Simulation summary

PBEsol gives Ni2GeS4 (space group Fd-3m) an energy of formation of -0.34 eV/atom. r2SCAN+D3(BJ) predicts that ScZrIn (space group I4mm, No. 107) has an energy of formation of -0.38 eV/atom.